At the DFT-r2SCAN level, Y3GaC (space group Pm-3m) shows an interband ε_2 at 3 eV of 16 and an interband ε_2 at 5 eV of 7.3.

According to DFT-r2SCAN, Zr3Pt4 (space group R-3) has an interband ε_2 at 0.5 eV of 79, an interband ε_2 at 0.75 eV of 58, an interband ε_2 at 1 eV of 39, an interband ε_2 at 1.25 eV of 30, an interband ε_2 at 1.5 eV of 27 and an interband ε_2 at 2 eV of 21.

At the DFT-r2SCAN level, Ni2IrInB (space group P4/mmm) shows an interband ε_2 at 3 eV of 7.4 and an interband ε_2 at 5 eV of 8.0.

According to DFT-r2SCAN, Mg3GaSn2 (space group Cmmm) has an interband ε_2 at 0.5 eV of 114, an interband ε_2 at 0.75 eV of 55, an interband ε_2 at 1 eV of 41, an interband ε_2 at 1.25 eV of 37, an interband ε_2 at 1.5 eV of 36 and an interband ε_2 at 2 eV of 30.

According to DFT-r2SCAN, Sc4Ni2PdAu (space group R-3m) has an interband ε_2 at 3 eV of 8.7 and an interband ε_2 at 5 eV of 11.

At the DFT-r2SCAN level, ScRhAs (space group P-62m) shows an interband ε_2 at 0.5 eV of 32, an interband ε_2 at 0.75 eV of 17, an interband ε_2 at 1 eV of 12, an interband ε_2 at 1.25 eV of 14, an interband ε_2 at 1.5 eV of 16 and an interband ε_2 at 2 eV of 14.

According to DFT-r2SCAN, YNb2Ir2 (space group I4/mmm) has an interband ε_2 at 0.5 eV of 30, an interband ε_2 at 0.75 eV of 26, an interband ε_2 at 1 eV of 23, an interband ε_2 at 1.25 eV of 18, an interband ε_2 at 1.5 eV of 18 and an interband ε_2 at 2 eV of 18.

At the DFT-r2SCAN level, BaSc2Pt2 (space group I4/mmm) shows an interband ε_2 at 3 eV of 6.5 and an interband ε_2 at 5 eV of 8.7.

At the DFT-r2SCAN level, Ca3NiPt8 (space group R-3m) shows an interband ε_2 at 0.5 eV of 77, an interband ε_2 at 0.75 eV of 53, an interband ε_2 at 1 eV of 52, an interband ε_2 at 1.25 eV of 39, an interband ε_2 at 1.5 eV of 35 and an interband ε_2 at 2 eV of 20.

At the r2SCAN+rVV10 level, CsGa2Bi2 (space group I4/mmm) shows an interband ε_2 at 0.5 eV of 0.46, an interband ε_2 at 0.75 eV of 0.85, an interband ε_2 at 1 eV of 1.6, an interband ε_2 at 1.25 eV of 2.6, an interband ε_2 at 1.5 eV of 8.7 and an interband ε_2 at 2 eV of 13.

According to DFT-r2SCAN, Au3Ga2Bi2 (space group C2/m) has an interband ε_2 at 3 eV of 13 and an interband ε_2 at 5 eV of 5.2.

According to DFT-r2SCAN, Cu7Sn (space group Fm-3m) has an interband ε_2 at 3 eV of 8.9 and an interband ε_2 at 5 eV of 6.0.